Simulation summary

r²SCAN+rVV10 predicts that CH8BLiN2O [C2/c] has a 11 component of the elastic stiffness tensor in Voigt notation of 43.3 GPa, a 12 component of the elastic stiffness tensor in Voigt notation of 7.9 GPa, a 13 component of the elastic stiffness tensor in Voigt notation of 13.0 GPa, a 22 component of the elastic stiffness tensor in Voigt notation of 23.2 GPa, a 23 component of the elastic stiffness tensor in Voigt notation of 10.7 GPa and a 33 component of the elastic stiffness tensor in Voigt notation of 17.0 GPa.
r²SCAN+rVV10 gives C11H4O3S2 [P21, #4] a 46 component of the elastic stiffness tensor in Voigt notation of -4.6 GPa.
r²SCAN+rVV10 gives (H3O)Al(H5O2)F5·2H2O [Pc, #7] a 44 component of the elastic stiffness tensor in Voigt notation of 13.5 GPa, a 55 component of the elastic stiffness tensor in Voigt notation of 10.7 GPa, a 66 component of the elastic stiffness tensor in Voigt notation of 16.7 GPa, a 15 component of the elastic stiffness tensor in Voigt notation of 9.9 GPa, a 25 component of the elastic stiffness tensor in Voigt notation of -3.1 GPa and a 35 component of the elastic stiffness tensor in Voigt notation of -13.2 GPa.
r²SCAN+U gives NaCoPO4 [P21/c, #14] a 46 component of the elastic stiffness tensor in Voigt notation of 0.1 GPa.
r²SCAN predicts that Pr3Si2O8Cl [C2/c] has a 44 component of the elastic stiffness tensor in Voigt notation of 55.6 GPa, a 55 component of the elastic stiffness tensor in Voigt notation of 54.3 GPa, a 66 component of the elastic stiffness tensor in Voigt notation of 49.5 GPa, a 15 component of the elastic stiffness tensor in Voigt notation of -21.9 GPa, a 25 component of the elastic stiffness tensor in Voigt notation of -6.7 GPa and a 35 component of the elastic stiffness tensor in Voigt notation of -8.5 GPa.
r²SCAN predicts that AgRu2(P2O7)2 [P-1, #2] has a 45 component of the elastic stiffness tensor in Voigt notation of -19.0 GPa, a 46 component of the elastic stiffness tensor in Voigt notation of -17.5 GPa and a 56 component of the elastic stiffness tensor in Voigt notation of 22.8 GPa.
r²SCAN gives Mn3NiAl4 [P4/mmm] a 11 component of the elastic stiffness tensor in Voigt notation of 210 GPa, a 12 component of the elastic stiffness tensor in Voigt notation of 35.1 GPa, a 13 component of the elastic stiffness tensor in Voigt notation of 78.9 GPa, a 33 component of the elastic stiffness tensor in Voigt notation of 129 GPa, a 44 component of the elastic stiffness tensor in Voigt notation of 127 GPa and a 66 component of the elastic stiffness tensor in Voigt notation of 91.3 GPa.
r²SCAN+rVV10 predicts that brannerite-type MgV2O6 has a 44 component of the elastic stiffness tensor in Voigt notation of 46.2 GPa, a 55 component of the elastic stiffness tensor in Voigt notation of 23.7 GPa, a 66 component of the elastic stiffness tensor in Voigt notation of 43.2 GPa, a 15 component of the elastic stiffness tensor in Voigt notation of 3.0 GPa, a 25 component of the elastic stiffness tensor in Voigt notation of -43.8 GPa and a 35 component of the elastic stiffness tensor in Voigt notation of -9.7 GPa.